First-principles data

r²SCAN + spin-orbit coupling predicts that n-type carriers in Sb1 Se2 (space group No. 12) (remark: The undoped crystal's own electrons and holes change the coefficient by 10 μV/K or more up to 10¹⁸ per cm³ at 900 K, and the second set's often at heavier doping and lower temperature too. Those values hang on the gap, and on giving electrons and holes the same relaxation time. r2SCAN usually makes a gap too narrow. HSE06 gives these bands a gap of 1.14 eV) has a 600 K Seebeck coefficient when doped to 1e+18 carriers per cubic centimeter of -534 μV/K, a 600 K Seebeck coefficient when doped to 1e+19 carriers per cubic centimeter of -341 μV/K, a 600 K Seebeck coefficient when doped to 1e+20 carriers per cubic centimeter of -180 μV/K and a 600 K Seebeck coefficient when doped to 1e+21 carriers per cubic centimeter of -70 μV/K. r²SCAN + spin-orbit coupling gives n-type carriers in Cs1 H5 N2 (space group No. 62) a 600 K Seebeck coefficient when doped to 1e+18 carriers per cubic centimeter of -472 μV/K, a 600 K Seebeck coefficient when doped to 1e+19 carriers per cubic centimeter of -277 μV/K and a 600 K Seebeck coefficient when doped to 1e+20 carriers per cubic centimeter of -109 μV/K.